Simulation summary

We ran HSE on PbCdF6 (space group R-3) (at a pressure of 6 GPa) and found that its a-axis length is 5.020 angstrom, its c lattice constant is 15.22 angstrom, its D_calc is 6.503 g/cc, its average distance from each atom to its closest neighbor is 2.067 angstrom and its avg. NN distance at the Pb site (6 neighbors) is 2.048 angstrom.

When C31H19N3 (space group Cc) (at a pressure of 4.5 GPa) is calculated with rVV10, the longest H–X distance (X = first-shell neighbor) is 1.091 angstrom and the ΔV/V is -16.71 %.

When CuGeNS (space group R3m) is calculated with SCAN, the D(E) averaged from about 0.2 eV below to about 0.2 eV above EF is 0.168 states/eV per atom and the average Fermi velocity is 3.246 10⁵ m/s.

When CdMgLi2P2 (space group P-4m2) is calculated with r²SCAN, the Debye temperature derived from elastic moduli is 457.1 K.

When AlGaSe3 (space group Cmc2_1) (+2.4% (010) biaxial strain) is calculated with r²SCAN+D3(BJ), the calculated electronic band gap is 1.95 eV.

We ran PBEsol+DMFT on MoLiPO (space group Pmma) ((100) in-plane biaxial strain of +2.4%, no out-of-plane cell relaxation) and found that its largest long-lived d-shell local moment in the paramagnetic state is 0.701 Bohr magnetons, its largest unscreened (instantaneous) d-shell local moment is 1.868 Bohr magnetons and its m*/m_band is 1.672.

When InSeO3Cl (space group P2_1/m) is calculated with GGA-PBEsol, the electron effective mass m* is 0.45 m_e.

We ran GGA-PBEsol on Mn4WTi5 (space group P4/mmm) (at a pressure of 4 GPa) and found that its bulk modulus is 216 GPa.

When Co2Pu (space group Fd-3m) is calculated with LDA (remark: doubtful), the net magnetic moment μ is 1.17 μ_B/atom.

When MgSc2Fe (space group P4/mmm) (+2% biaxial strain in the (001) plane) is calculated with TM (remark: doubtful), the average Fermi velocity is 3.047 10⁵ m/s and the E_strain is 6.819 meV/atom.

When AlGeP (space group P3m1) is calculated with PET-OMat-S (machine-learned potential), the lowest Γ-point phonon frequency excluding acoustic modes (imaginary reported as negative) is 71.10 cm^-1.

We ran r²SCAN on PdPt2LaCa2Ge3 (space group Amm2) and found that its lowest Γ-point phonon frequency excluding acoustic modes (imaginary reported as negative) is 51.85 cm^-1.